{"compound": "Pb2HfSnO6", "space_group": "Pmm2", "system": "+2% equibiaxial strain in (010)", "method": "GGA-PBE", "E(ε) − E(0) [meV per atom]": 7.419, "average in-plane normal stress (+ tensile, − compressive) [GPa]": 4.232}
{"compound": "hexagonal potassium antimonide", "system": "+2% equibiaxial strain in (0001)", "method": "SevenNet-l3i5 (machine-learned potential)", "E(ε) − E(0) [meV per atom]": 3.488, "average in-plane normal stress (+ tensile, − compressive) [GPa]": 0.619}
{"compound": "Co3Cu", "space_group": "P-3m1", "system": "(11-20) in-plane biaxial strain of +1.5%, no out-of-plane cell relaxation", "method": "MEAM (force field)", "E(ε) − E(0) [meV per atom]": 6.409, "average in-plane normal stress (+ tensile, − compressive) [GPa]": 5.855}
{"compound": "Ce2NiSi3", "space_group": "P-6m2", "system": "+1.5% [11-20] uniaxial strain", "method": "SevenNet-l3i5 (machine-learned potential)", "E(ε) − E(0) [meV per atom]": 1.307, "uniaxial stress σ (positive in tension) [GPa]": 1.462}
{"compound": "SnSi2", "space_group": "Imm2", "system": "under +3.38% shear between [010] and [001]", "method": "GGA-PBE", "E(ε) − E(0) [meV per atom]": 4.804, "shear stress σ_s [GPa]": 1.809}
{"compound": "stannic oxide (SnO2)", "space_group": "I4/m", "system": "+0.8% [001] uniaxial strain", "method": "PET-OMat-S (machine-learned potential)", "E(ε) − E(0) [meV per atom]": 0.685, "uniaxial stress σ (positive in tension) [GPa]": 1.739}
{"compound": "SnBi4Te7", "space_group": "P-3m1", "system": "(0001) in-plane biaxial strain of +1.5%, no out-of-plane cell relaxation", "method": "GFN1-xTB (tight binding)", "E(ε) − E(0) [meV per atom]": 5.394, "average in-plane normal stress (+ tensile, − compressive) [GPa]": 1.821}
{"compound": "YbMg2SbBi", "space_group": "P3m1", "system": "-2.25% uniaxial strain along [0001]", "method": "SevenNet-l3i5 (machine-learned potential)", "E(ε) − E(0) [meV per atom]": 2.116, "uniaxial stress σ (positive in tension) [GPa]": -0.973}